Relaxed structures from a DFT study of these cases:
- tricarbonyl(trimethylenemethane)ruthenium adsorbed on a full inhibitor layer of aniline (bound by aniline + OH* → C6H6N* + H2O; 4.3 per nm²) on amorphous InGaZnO4 with 6.9 OH per nm²
- the reaction O-H* + Ru(tmm)(CO)3 → O-Ru(CO)3(tmm·H)* (Ru(tmm)(CO)3 = tricarbonyl(trimethylenemethane)ruthenium) at a full inhibitor layer of aniline (bound by aniline + OH* → C6H6N* + H2O; 4.3 per nm²) on amorphous InGaZnO4 with 6.9 OH per nm²
- the reaction [C6H6N]* + Ru(tmm)(CO)3 → [C6H6N]Ru(tmm)(CO)2* + CO (Ru(tmm)(CO)3 = tricarbonyl(trimethylenemethane)ruthenium) at a full inhibitor layer of aniline (bound by aniline + OH* → C6H6N* + H2O; 4.3 per nm²) on amorphous InGaZnO4 with 6.9 OH per nm²
- the reaction Ru(tmm)(CO)3 → Ru(tmm)(CO)2* + CO (Ru(tmm)(CO)3 = tricarbonyl(trimethylenemethane)ruthenium) at a full inhibitor layer of aniline (bound by aniline + OH* → C6H6N* + H2O; 4.3 per nm²) on amorphous InGaZnO4 with 6.9 OH per nm²
- tricarbonyl(trimethylenemethane)ruthenium adsorbed on a full inhibitor layer of aniline (bound by aniline + OH* → C6H6N* + H2O; 4.3 per nm²), less one molecule per cell, on amorphous InGaZnO4 with 6.9 OH per nm²
- the reaction O-H* + Ru(tmm)(CO)3 → O-Ru(CO)3(tmm·H)* (Ru(tmm)(CO)3 = tricarbonyl(trimethylenemethane)ruthenium) at a full inhibitor layer of aniline (bound by aniline + OH* → C6H6N* + H2O; 4.3 per nm²), less one molecule per cell, on amorphous InGaZnO4 with 6.9 OH per nm²
- the reaction Ru(tmm)(CO)3 → Ru(tmm)(CO)2* + CO (Ru(tmm)(CO)3 = tricarbonyl(trimethylenemethane)ruthenium) at a full inhibitor layer of aniline (bound by aniline + OH* → C6H6N* + H2O; 4.3 per nm²), less one molecule per cell, on amorphous InGaZnO4 with 6.9 OH per nm²
- the reaction [C6H6N]* + Ru(tmm)(CO)3 → [C6H6N]Ru(tmm)(CO)2* + CO (Ru(tmm)(CO)3 = tricarbonyl(trimethylenemethane)ruthenium) at a full inhibitor layer of aniline (bound by aniline + OH* → C6H6N* + H2O; 4.3 per nm²), less one molecule per cell, on amorphous InGaZnO4 with 6.9 OH per nm²

They can include metastable forms and reference structures, such as a clean host or a free molecule. Learned potentials proposed many of the starting structures, and made any amorphous part.

A slab (C37Ga12H45In12N5O53RuZn12), relaxed in r2SCAN+rVV10 with the first 49 atoms held:
177
Lattice="10.829 0 0 0.3179 10.7511 0 0 0 32.5" pbc="T T F"
H 6.159 1.301 6.038
H 9.985 6.903 6
O 6.706 1.677 6.732
H 1.831 8.44 6.737
O 10.09 6.826 6.95
O 8.868 9.608 7.05
H 6.772 5.285 7.134
O 2.513 8.651 7.381
H 3.297 10.146 7.561
Zn 3.717 7.121 7.902
Zn 6.086 3.032 8.03
O 6.423 4.947 7.963
O 2.601 5.678 8.016
In 7.698 0.346 8.124
Zn 0.766 6.134 8.088
Ga 9.493 8.29 8.071
O 3.888 10.652 8.162
O 5.386 7.717 8.442
O 4.489 2.702 9.114
O 0.259 7.92 9.051
O 1.716 3.176 9.243
Zn 1.709 9.127 9.236
Ga 4.83 9.322 9.173
O 7.258 2.042 9.269
In 2.622 1.39 9.402
H 9.552 5.044 9.396
O 10.501 5.272 9.447
O 6.345 10.305 9.376
O 8.415 7.617 9.45
In 3.377 4.463 9.578
In 6.727 6.307 9.645
O 9.246 10.389 9.787
O 0.994 0.127 9.881
O 3.435 8.629 10.243
In 5.629 1.426 10.6
O 8.09 4.944 10.619
O 4.987 5.459 10.582
Ga 10.218 0.599 10.681
O 9.913 2.411 10.734
Zn 8.079 2.971 10.749
In 10.23 7.105 10.838
In 7.68 9.351 10.783
In 0.573 3.853 10.89
O 3.678 0.929 11.12
O 2.184 5.177 11.183
Zn 4.381 7.154 11.381
O 6.287 7.765 11.385
O 6.467 2.804 11.964
Zn 2.419 8.977 11.968
O 0.563 8.529 11.814
O 6.572 0.075 11.979
O 1.526 2.381 12.248
O 10.417 5.537 12.203
Zn 5.684 4.582 12.283
Ga 8.694 4.985 12.434
O 8.761 8.31 12.453
O 10.007 0.339 12.556
Ga 2.918 1.247 12.849
O 3.305 7.354 12.916
Ga 7.106 7.546 13.079
Ga 10.281 9.322 13.071
O 8.935 3.315 13.2
O 7.182 5.718 13.196
In 2.277 5.425 13.267
O 3.04 10.176 13.256
In 6.549 1.301 13.587
In 10.751 2.167 13.614
O 4.245 4.639 13.622
O 4.43 1.703 13.903
O 6.02 8.457 14.228
Zn 4.106 8.622 14.156
O 1.022 4.045 14.607
H 1.015 7.511 14.627
O 1.521 1.296 14.72
O 11.065 9.146 14.709
Ga 4.73 3.32 14.773
O 1.297 6.581 14.752
Zn 1.875 10.168 14.912
O 7.455 0.033 15.003
O 6.597 3.001 14.962
Ga 8.372 3.484 14.99
O 9.095 5.089 15.441
O 9.576 2.179 15.518
Ga 6.961 9.249 15.621
Ga 0.181 5.4 15.726
O 8.308 8.019 15.733
H 3.82 5.912 15.811
O 3.261 9.158 15.836
Zn 8.837 0.597 16.217
In 1.638 2.67 16.272
H 3.986 9.598 16.323
Zn 10.217 8.598 16.378
N 3.837 3.288 16.466
H 6.274 1.294 16.582
Ga 8.547 6.425 16.641
C 3.74 5.714 16.877
O 10.363 6.762 16.923
H 4.208 2.484 16.98
N 5.828 9.537 17.101
O 0.672 4.296 17.222
H 2.102 0.277 17.296
C 3.809 4.408 17.354
H 3.387 7.759 17.352
N 10.094 10.217 17.488
H 10.986 10.729 17.537
C 6.109 1.09 17.632
H 5.572 8.675 17.572
N 1.65 1.097 17.689
C 3.518 6.765 17.762
N 7.277 5.917 17.887
H 6.405 6.43 17.886
H 0.994 4.791 17.985
C 6.011 10.56 18.036
H 6.57 3.099 18.215
H 9.299 4.283 18.481
C 6.255 2.118 18.558
C 3.7 4.171 18.725
H 9.572 7.915 18.796
C 9.617 10.069 18.843
C 1.641 1.012 19.072
H 3.738 3.156 19.1
C 3.399 6.529 19.126
H 2.431 9.664 19.092
H 9.311 1.43 19.224
C 7.595 5.428 19.15
C 8.68 4.558 19.332
H 1.101 3.065 19.423
C 9.382 8.807 19.385
C 5.725 10.363 19.392
C 9.134 0.445 19.645
C 3.502 5.226 19.599
H 5.393 9.383 19.726
C 2.217 10.535 19.708
H 3.199 7.349 19.808
C 5.971 1.908 19.901
C 1.33 2.111 19.887
H 5.996 6.456 20.152
C 5.534 0.65 20.302
C 6.823 5.764 20.274
O 0.549 6.072 20.455
H 6.09 2.713 20.615
C 8.962 4.036 20.586
H 9.799 3.355 20.696
H 3.4 5.016 20.656
C 8.987 8.677 20.713
C 8.764 0.311 20.974
H 8.809 7.686 21.116
C 2.179 10.419 21.087
H 5.293 0.467 21.343
C 1.308 1.99 21.269
C 7.113 5.236 21.523
C 0.876 6.182 21.546
H 2.367 9.452 21.542
C 8.84 9.803 21.512
H 8.647 1.2 21.583
C 8.184 4.363 21.692
C 1.573 0.772 21.886
H 1.07 2.862 21.872
H 3.988 6.656 22.059
H 6.499 5.516 22.373
H 8.546 9.702 22.55
H 3.296 4.309 22.587
H 8.404 3.943 22.665
H 1.533 0.678 22.964
C 3.591 6.953 23.023
H 3.835 7.958 23.345
Ru 1.444 6.377 23.369
C 2.917 4.684 23.529
C 0.735 8.133 23.638
O 0.352 9.185 23.873
C 3.375 5.947 24.018
H 2.625 3.926 24.246
C 10.809 5.438 24.157
O 9.976 4.852 24.679
C 2.726 6.404 25.206
H 2.942 7.401 25.569
H 2.434 5.678 25.954

A slab (C37Ga12H45In12N5O53RuZn12), relaxed in r2SCAN+rVV10 with the first 49 atoms held:
177
Lattice="10.829 0 0 0.3179 10.7511 0 0 0 32.5" pbc="T T F"
H 6.159 1.301 6.038
H 9.985 6.903 6
O 6.706 1.677 6.732
H 1.831 8.44 6.737
O 10.09 6.826 6.95
O 8.868 9.608 7.05
H 6.772 5.285 7.134
O 2.513 8.651 7.381
H 3.297 10.146 7.561
Zn 3.717 7.121 7.902
Zn 6.086 3.032 8.03
O 6.423 4.947 7.963
O 2.601 5.678 8.016
In 7.698 0.346 8.124
Zn 0.766 6.134 8.088
Ga 9.493 8.29 8.071
O 3.888 10.652 8.162
O 5.386 7.717 8.442
O 4.489 2.702 9.114
O 0.259 7.92 9.051
O 1.716 3.176 9.243
Zn 1.709 9.127 9.236
Ga 4.83 9.322 9.173
O 7.258 2.042 9.269
In 2.622 1.39 9.402
H 9.552 5.044 9.396
O 10.501 5.272 9.447
O 6.345 10.305 9.376
O 8.415 7.617 9.45
In 3.377 4.463 9.578
In 6.727 6.307 9.645
O 9.246 10.389 9.787
O 0.994 0.127 9.881
O 3.435 8.629 10.243
In 5.629 1.426 10.6
O 8.09 4.944 10.619
O 4.987 5.459 10.582
Ga 10.218 0.599 10.681
O 9.913 2.411 10.734
Zn 8.079 2.971 10.749
In 10.23 7.105 10.838
In 7.68 9.351 10.783
In 0.573 3.853 10.89
O 3.678 0.929 11.12
O 2.184 5.177 11.183
Zn 4.381 7.154 11.381
O 6.287 7.765 11.385
O 6.467 2.804 11.964
Zn 2.419 8.977 11.968
O 0.563 8.531 11.81
O 6.569 0.076 11.977
O 10.418 5.536 12.203
O 1.52 2.38 12.259
Zn 5.681 4.582 12.287
Ga 8.696 4.983 12.434
O 8.763 8.309 12.451
O 10.004 0.339 12.556
Ga 2.917 1.248 12.846
O 3.305 7.355 12.915
Ga 7.109 7.542 13.078
Ga 10.284 9.323 13.072
O 8.935 3.315 13.205
O 7.183 5.715 13.197
In 2.273 5.427 13.265
O 3.035 10.179 13.258
In 6.553 1.307 13.582
In 10.74 2.156 13.628
O 4.239 4.637 13.626
O 4.427 1.704 13.908
O 6.014 8.453 14.22
Zn 4.101 8.623 14.157
O 1.017 4.054 14.608
H 1.017 7.523 14.621
O 1.506 1.296 14.74
O 1.306 6.593 14.749
O 11.082 9.135 14.7
Ga 4.727 3.32 14.779
Zn 1.882 10.171 14.924
O 7.462 0.029 14.981
O 6.594 3.012 14.957
Ga 8.372 3.495 14.994
O 9.101 5.099 15.445
O 9.553 2.182 15.538
Ga 6.965 9.248 15.596
Ga 0.187 5.427 15.728
O 8.311 8.018 15.707
H 3.716 5.881 15.813
O 3.284 9.175 15.844
Zn 8.74 0.648 16.288
In 1.643 2.701 16.264
H 4 9.621 16.336
Zn 10.208 8.631 16.367
H 6.19 1.326 16.515
N 3.856 3.284 16.492
Ga 8.554 6.438 16.637
C 3.748 5.703 16.883
O 10.362 6.794 16.918
H 4.225 2.473 16.993
N 5.9 9.561 17.126
O 0.716 4.35 17.221
H 2.12 0.365 17.376
C 3.89 4.409 17.377
H 3.409 7.753 17.351
H 10.673 0.049 17.46
N 10.113 10.256 17.474
C 6.256 1.106 17.572
H 5.681 8.703 17.623
N 1.595 1.162 17.732
C 3.596 6.769 17.764
N 7.313 5.931 17.918
H 6.426 6.418 17.918
H 1.041 4.849 17.98
C 6.261 10.565 18.032
H 6.748 3.132 18.08
C 6.54 2.138 18.467
H 9.33 4.295 18.515
C 3.934 4.2 18.757
H 9.406 7.986 18.769
C 9.779 10.106 18.865
C 1.887 1.331 19.081
H 4.037 3.194 19.148
C 3.622 6.557 19.136
C 7.679 5.505 19.193
H 3.43 10.322 19.238
H 9.809 1.424 19.3
H 0.734 3.131 19.287
C 8.757 4.629 19.377
C 9.426 8.869 19.399
C 6.269 10.345 19.414
C 3.806 5.27 19.628
C 9.553 0.456 19.715
C 2.689 0.415 19.777
C 6.511 1.911 19.834
C 1.367 2.417 19.802
H 3.468 7.393 19.81
H 6.056 9.349 19.794
O 0.714 6.02 20.193
H 6.144 6.614 20.208
C 6.213 0.632 20.293
C 6.965 5.917 20.33
H 6.725 2.714 20.527
C 9.087 4.174 20.645
H 3.822 5.083 20.697
H 9.914 3.484 20.759
C 9.165 8.738 20.759
C 9.323 0.318 21.075
C 2.968 0.588 21.125
C 1.649 2.581 21.147
H 8.884 7.767 21.149
C 0.86 6.237 21.307
H 6.198 0.435 21.359
C 7.301 5.455 21.593
C 9.277 9.835 21.603
H 3.921 10.621 21.631
H 9.411 1.187 21.719
H 1.236 3.435 21.671
H 1.928 9.03 21.715
C 2.454 1.672 21.828
C 8.367 4.577 21.764
H 3.71 7.301 21.958
H 6.736 5.799 22.452
H 8.631 4.212 22.75
C 1.66 8.836 22.745
H 9.08 9.729 22.663
H 2.671 1.806 22.88
C 3.364 7.137 22.971
Ru 1.169 6.691 23.145
H 0.956 9.535 23.178
H 3.99 6.504 23.588
C 10.17 6.968 23.622
C 2.578 8.153 23.601
C 1.321 4.934 23.885
O 9.09 7.176 23.941
O 1.438 3.902 24.369
C 2.054 7.793 24.883
H 1.36 8.467 25.369
H 2.657 7.176 25.538

A slab (C37Ga12H45In12N5O53RuZn12), relaxed in r2SCAN+rVV10 with the first 49 atoms held:
177
Lattice="10.829 0 0 0.3179 10.7511 0 0 0 32.5" pbc="T T F"
H 6.159 1.301 6.038
H 9.985 6.903 6
O 6.706 1.677 6.732
H 1.831 8.44 6.737
O 10.09 6.826 6.95
O 8.868 9.608 7.05
H 6.772 5.285 7.134
O 2.513 8.651 7.381
H 3.297 10.146 7.561
Zn 3.717 7.121 7.902
Zn 6.086 3.032 8.03
O 6.423 4.947 7.963
O 2.601 5.678 8.016
In 7.698 0.346 8.124
Zn 0.766 6.134 8.088
Ga 9.493 8.29 8.071
O 3.888 10.652 8.162
O 5.386 7.717 8.442
O 4.489 2.702 9.114
O 0.259 7.92 9.051
O 1.716 3.176 9.243
Zn 1.709 9.127 9.236
Ga 4.83 9.322 9.173
O 7.258 2.042 9.269
In 2.622 1.39 9.402
H 9.552 5.044 9.396
O 10.501 5.272 9.447
O 6.345 10.305 9.376
O 8.415 7.617 9.45
In 3.377 4.463 9.578
In 6.727 6.307 9.645
O 9.246 10.389 9.787
O 0.994 0.127 9.881
O 3.435 8.629 10.243
In 5.629 1.426 10.6
O 8.09 4.944 10.619
O 4.987 5.459 10.582
Ga 10.218 0.599 10.681
O 9.913 2.411 10.734
Zn 8.079 2.971 10.749
In 10.23 7.105 10.838
In 7.68 9.351 10.783
In 0.573 3.853 10.89
O 3.678 0.929 11.12
O 2.184 5.177 11.183
Zn 4.381 7.154 11.381
O 6.287 7.765 11.385
O 6.467 2.804 11.964
Zn 2.419 8.977 11.968
O 0.564 8.529 11.81
O 6.57 0.076 11.978
O 10.417 5.536 12.203
O 1.521 2.379 12.255
Zn 5.679 4.581 12.289
Ga 8.695 4.982 12.435
O 8.764 8.309 12.449
O 10.004 0.338 12.555
Ga 2.917 1.248 12.847
O 3.305 7.355 12.915
Ga 7.109 7.543 13.078
Ga 10.284 9.322 13.071
O 8.932 3.312 13.201
O 7.181 5.715 13.197
In 2.275 5.427 13.265
O 3.035 10.178 13.257
In 6.549 1.307 13.583
In 10.741 2.159 13.622
O 4.24 4.636 13.628
O 4.425 1.704 13.909
O 6.014 8.456 14.218
Zn 4.102 8.624 14.156
O 1.017 4.053 14.605
H 1.017 7.521 14.621
O 1.507 1.296 14.734
O 1.303 6.591 14.748
O 11.08 9.139 14.702
Ga 4.724 3.319 14.783
Zn 1.883 10.171 14.924
O 7.456 0.033 14.989
O 6.592 3.01 14.96
Ga 8.37 3.491 14.992
O 9.101 5.097 15.431
O 9.559 2.183 15.533
Ga 6.964 9.247 15.599
Ga 0.184 5.422 15.724
O 8.313 8.018 15.695
H 3.74 5.881 15.81
O 3.281 9.172 15.842
Zn 8.769 0.632 16.265
In 1.633 2.695 16.264
H 4.001 9.606 16.339
Zn 10.209 8.622 16.366
H 6.162 1.307 16.525
N 3.845 3.282 16.492
Ga 8.546 6.433 16.622
C 3.735 5.703 16.882
O 10.354 6.785 16.916
H 4.216 2.474 16.998
N 5.887 9.538 17.125
O 0.699 4.34 17.218
H 3.381 7.751 17.341
H 2.114 0.364 17.381
C 3.858 4.408 17.378
H 10.671 0.032 17.481
N 10.107 10.243 17.477
C 6.195 1.092 17.585
H 5.677 8.674 17.616
N 1.572 1.152 17.728
C 3.553 6.767 17.759
N 7.284 5.916 17.877
H 6.398 6.405 17.864
H 1.025 4.835 17.979
C 6.214 10.546 18.038
H 6.654 3.122 18.104
C 6.448 2.125 18.485
H 9.285 4.272 18.505
C 3.856 4.196 18.759
H 9.431 7.959 18.758
C 9.738 10.089 18.859
C 1.831 1.314 19.086
C 3.531 6.553 19.13
H 3.946 3.19 19.151
C 7.627 5.487 19.158
H 9.701 1.417 19.299
H 0.668 3.108 19.28
H 3.378 10.309 19.255
C 8.698 4.606 19.358
C 9.405 8.843 19.386
C 6.2 10.323 19.42
C 3.699 5.266 19.627
C 9.459 0.443 19.709
C 2.621 0.395 19.793
C 1.291 2.392 19.803
H 3.353 7.388 19.8
H 5.998 9.323 19.794
C 6.396 1.897 19.852
H 6.075 6.596 20.146
O 0.628 6.007 20.209
C 6.111 0.613 20.305
C 6.894 5.899 20.282
H 6.586 2.703 20.55
C 9.006 4.15 20.631
H 3.68 5.077 20.695
C 9.111 8.707 20.739
H 9.829 3.457 20.759
C 9.197 0.3 21.062
C 2.871 0.558 21.147
H 8.847 7.729 21.124
C 1.545 2.546 21.156
C 0.773 6.232 21.321
H 6.08 0.414 21.369
C 7.209 5.437 21.551
C 9.17 9.808 21.583
H 9.24 1.172 21.706
H 1.117 3.395 21.678
C 8.27 4.556 21.739
H 1.754 9.068 21.742
H 3.816 10.589 21.66
C 2.337 1.635 21.846
H 3.588 7.388 21.944
H 6.631 5.782 22.401
H 8.947 9.698 22.638
H 8.518 4.192 22.729
C 1.505 8.853 22.773
H 2.532 1.762 22.904
C 3.261 7.203 22.96
Ru 1.083 6.691 23.158
H 0.786 9.525 23.223
H 3.914 6.584 23.563
C 10.081 6.925 23.647
C 2.454 8.189 23.61
C 1.289 4.933 23.886
O 9 7.12 23.97
O 1.436 3.904 24.367
C 1.957 7.802 24.895
H 1.25 8.45 25.397
H 2.586 7.196 25.536

A slab (C31Ga12H40In12N4O54RuZn12), relaxed in r2SCAN+rVV10 with the first 49 atoms held:
166
Lattice="10.829 0 0 0.3179 10.7511 0 0 0 32.5" pbc="T T F"
H 6.159 1.301 6.038
H 9.985 6.903 6
O 6.706 1.677 6.732
H 1.831 8.44 6.737
O 10.09 6.826 6.95
O 8.868 9.608 7.05
H 6.772 5.285 7.134
O 2.513 8.651 7.381
H 3.297 10.146 7.561
Zn 3.717 7.121 7.902
Zn 6.086 3.032 8.03
O 6.423 4.947 7.963
O 2.601 5.678 8.016
In 7.698 0.346 8.124
Zn 0.766 6.134 8.088
Ga 9.493 8.29 8.071
O 3.888 10.652 8.162
O 5.386 7.717 8.442
O 4.489 2.702 9.114
O 0.259 7.92 9.051
O 1.716 3.176 9.243
Zn 1.709 9.127 9.236
Ga 4.83 9.322 9.173
O 7.258 2.042 9.269
In 2.622 1.39 9.402
H 9.552 5.044 9.396
O 10.501 5.272 9.447
O 6.345 10.305 9.376
O 8.415 7.617 9.45
In 3.377 4.463 9.578
In 6.727 6.307 9.645
O 9.246 10.389 9.787
O 0.994 0.127 9.881
O 3.435 8.629 10.243
In 5.629 1.426 10.6
O 8.09 4.944 10.619
O 4.987 5.459 10.582
Ga 10.218 0.599 10.681
O 9.913 2.411 10.734
Zn 8.079 2.971 10.749
In 10.23 7.105 10.838
In 7.68 9.351 10.783
In 0.573 3.853 10.89
O 3.678 0.929 11.12
O 2.184 5.177 11.183
Zn 4.381 7.154 11.381
O 6.287 7.765 11.385
O 6.467 2.804 11.964
Zn 2.419 8.977 11.968
O 0.55 8.519 11.894
O 6.554 0.061 11.97
O 1.542 2.353 12.125
O 10.399 5.537 12.199
Zn 5.679 4.573 12.278
Ga 8.678 4.99 12.434
O 9.97 0.342 12.523
O 8.748 8.318 12.492
Ga 2.907 1.195 12.868
O 3.323 7.322 12.909
Ga 7.089 7.541 13.075
Ga 10.269 9.344 13.127
O 8.919 3.319 13.194
O 7.171 5.716 13.206
In 2.318 5.424 13.255
O 3.058 10.105 13.338
In 10.75 2.172 13.457
In 6.589 1.267 13.586
O 4.264 4.578 13.638
O 4.472 1.643 13.883
Zn 4.122 8.63 14.135
O 6.02 8.397 14.284
O 1.621 1.336 14.47
O 1.006 4.07 14.498
O 1.258 6.606 14.685
Ga 4.779 3.233 14.757
O 10.794 9.6 14.872
O 7.894 10.724 14.909
O 6.648 2.941 14.996
Ga 8.437 3.413 15.007
H 1.724 7.376 15.073
Zn 1.858 10.302 15.175
O 9.743 2.148 15.432
O 9.109 5.042 15.501
Ga 6.969 9.301 15.618
Ga 0.204 5.388 15.678
H 4.729 5.656 15.655
O 2.837 8.675 15.672
Zn 9.23 0.357 15.819
O 8.228 8.009 15.989
In 1.657 2.642 16.059
N 3.821 3.237 16.446
Zn 10.224 8.546 16.463
H 2.898 8.347 16.575
H 4.705 9.423 16.624
C 4.432 5.606 16.7
Ga 8.601 6.359 16.748
N 5.573 9.935 16.703
O 10.432 6.719 16.928
H 4.188 2.449 16.991
O 1.514 0.772 17.061
H 6.892 1.255 17.116
O 0.776 4.221 17.136
H 5.046 7.613 17.095
C 3.943 4.423 17.244
C 4.584 6.726 17.508
N 10.072 10.21 17.519
H 10.979 10.67 17.644
C 5.206 0.079 17.749
H 2.209 0.6 17.71
C 6.134 1.129 17.88
H 1.185 4.671 17.883
N 7.57 5.785 18.174
H 6.68 6.245 18.3
H 8.118 8.565 18.342
H 9.767 4.305 18.454
O 1.609 8.524 18.544
C 3.569 4.397 18.591
H 3.819 9.897 18.677
C 9.34 10.293 18.725
C 4.522 10.724 18.736
C 4.23 6.698 18.849
C 6.082 1.996 18.961
H 6.821 2.787 19.043
H 3.199 3.471 19.019
C 8.333 9.373 19.032
H 10.054 1.297 19.408
C 9.251 4.518 19.384
C 8.072 5.281 19.361
C 3.712 5.524 19.387
H 4.377 7.573 19.47
C 9.286 0.565 19.643
C 1.596 8.552 19.692
C 4.157 0.851 19.812
C 5.1 1.864 19.94
C 7.6 9.486 20.205
H 3.435 5.482 20.433
H 6.82 8.763 20.417
H 3.386 0.725 20.565
H 10.661 3.43 20.568
C 9.749 4.021 20.579
C 7.404 5.494 20.58
H 6.489 6.077 20.586
C 8.559 0.667 20.82
H 5.079 2.541 20.785
H 9.879 7.407 20.938
H 0.927 5.85 21.08
C 7.863 10.509 21.106
H 8.77 1.482 21.502
Ru 1.575 8.584 21.597
C 9.091 4.249 21.784
C 7.908 4.981 21.767
C 10.263 7.913 21.816
C 1.321 10.473 21.796
C 1.291 6.388 21.946
C 3.463 8.588 21.88
O 0.885 0.848 21.963
H 7.279 10.603 22.014
O 4.593 8.532 22.068
H 9.625 8.677 22.241
H 2.094 5.922 22.505
C 0.376 7.238 22.645
H 9.489 3.862 22.713
H 7.375 5.172 22.692
C 0.965 8.029 23.682
H 0.357 8.78 24.171
H 1.764 7.601 24.274

A slab (C31Ga12H40In12N4O54RuZn12), relaxed in r2SCAN+rVV10 with the first 49 atoms held:
166
Lattice="10.829 0 0 0.3179 10.7511 0 0 0 32.5" pbc="T T F"
H 6.159 1.301 6.038
H 9.985 6.903 6
O 6.706 1.677 6.732
H 1.831 8.44 6.737
O 10.09 6.826 6.95
O 8.868 9.608 7.05
H 6.772 5.285 7.134
O 2.513 8.651 7.381
H 3.297 10.146 7.561
Zn 3.717 7.121 7.902
Zn 6.086 3.032 8.03
O 6.423 4.947 7.963
O 2.601 5.678 8.016
In 7.698 0.346 8.124
Zn 0.766 6.134 8.088
Ga 9.493 8.29 8.071
O 3.888 10.652 8.162
O 5.386 7.717 8.442
O 4.489 2.702 9.114
O 0.259 7.92 9.051
O 1.716 3.176 9.243
Zn 1.709 9.127 9.236
Ga 4.83 9.322 9.173
O 7.258 2.042 9.269
In 2.622 1.39 9.402
H 9.552 5.044 9.396
O 10.501 5.272 9.447
O 6.345 10.305 9.376
O 8.415 7.617 9.45
In 3.377 4.463 9.578
In 6.727 6.307 9.645
O 9.246 10.389 9.787
O 0.994 0.127 9.881
O 3.435 8.629 10.243
In 5.629 1.426 10.6
O 8.09 4.944 10.619
O 4.987 5.459 10.582
Ga 10.218 0.599 10.681
O 9.913 2.411 10.734
Zn 8.079 2.971 10.749
In 10.23 7.105 10.838
In 7.68 9.351 10.783
In 0.573 3.853 10.89
O 3.678 0.929 11.12
O 2.184 5.177 11.183
Zn 4.381 7.154 11.381
O 6.287 7.765 11.385
O 6.467 2.804 11.964
Zn 2.419 8.977 11.968
O 0.561 8.503 11.888
O 6.567 0.067 11.976
O 1.537 2.361 12.129
O 10.408 5.541 12.209
Zn 5.682 4.576 12.288
Ga 8.686 4.987 12.438
O 9.958 0.327 12.518
O 8.758 8.312 12.469
Ga 2.898 1.208 12.861
O 3.309 7.327 12.906
Ga 7.103 7.541 13.075
Ga 10.276 9.326 13.11
O 8.914 3.306 13.177
O 7.18 5.716 13.207
In 2.315 5.431 13.269
O 3.066 10.122 13.3
In 10.735 2.156 13.447
In 6.548 1.26 13.599
O 4.279 4.627 13.675
O 4.446 1.675 13.894
Zn 4.127 8.637 14.122
O 6.024 8.424 14.248
O 1.581 1.302 14.462
O 1.018 4.059 14.512
Ga 4.774 3.271 14.778
O 1.366 6.574 14.834
O 10.801 9.571 14.851
O 6.636 2.938 15.003
Ga 8.43 3.383 14.993
O 7.752 10.748 15.035
Zn 1.866 10.244 15.106
H 1.856 7.271 15.304
O 9.711 2.096 15.407
O 9.138 5.001 15.457
Ga 0.222 5.34 15.731
O 2.99 8.765 15.742
Ga 6.96 9.211 15.655
Zn 9.178 0.311 15.818
O 8.302 7.964 15.8
H 3.964 5.78 16.013
In 1.624 2.578 16.062
N 3.808 3.12 16.448
Zn 10.262 8.49 16.44
H 3.583 9.114 16.425
Ga 8.563 6.339 16.634
H 4.176 2.277 16.9
O 10.388 6.665 16.95
H 6.587 1.028 17.04
C 3.788 5.505 17.05
N 5.684 9.396 17.033
O 1.559 0.714 17.056
O 0.696 4.11 17.169
C 3.745 4.162 17.42
H 5.372 8.501 17.392
N 10.12 10.161 17.472
H 11.034 10.621 17.544
H 3.502 7.519 17.699
H 2.138 0.529 17.806
C 5.982 0.835 17.92
H 1.128 4.511 17.933
N 7.332 5.799 17.909
H 6.426 6.246 17.921
C 3.56 6.485 18.01
C 5.594 10.374 18.017
H 9.537 4.418 18.451
H 8.348 8.427 18.489
C 3.485 3.823 18.75
C 9.466 10.251 18.722
H 6.571 2.648 18.894
C 5.973 1.745 18.969
H 3.423 2.778 19.027
O 1.491 8.917 19.073
C 8.553 9.278 19.132
C 7.721 5.344 19.162
H 4.224 9.25 19.244
C 4.789 10.174 19.152
H 10.109 1.343 19.262
C 8.921 4.632 19.319
C 3.338 6.148 19.339
C 9.411 0.574 19.581
C 3.306 4.808 19.707
C 5.223 1.505 20.117
H 3.169 6.915 20.082
C 4.45 0.353 20.185
H 5.999 6.113 20.199
C 1.427 8.805 20.212
C 6.933 5.569 20.301
C 7.898 9.389 20.351
C 9.322 4.191 20.571
H 7.19 8.622 20.646
H 10.255 3.643 20.664
H 3.126 4.525 20.737
C 8.765 0.672 20.804
H 5.239 2.215 20.935
H 3.843 0.156 21.061
H 0.742 5.938 21.231
C 8.159 10.461 21.195
H 8.967 1.522 21.446
H 9.693 7.491 21.427
C 7.341 5.113 21.547
C 8.542 4.429 21.7
Ru 1.427 8.565 22.11
H 7.638 10.551 22.14
C 1.15 6.34 22.15
C 10.128 7.862 22.347
C 3.322 8.515 22.33
H 6.717 5.312 22.412
O 4.455 8.41 22.476
C 1.159 10.414 22.537
H 1.982 5.801 22.589
H 8.865 4.088 22.676
O 0.695 0.764 22.812
H 9.517 8.548 22.92
C 0.282 7.076 23.016
C 0.93 7.711 24.122
H 1.758 7.205 24.602
H 0.354 8.382 24.747
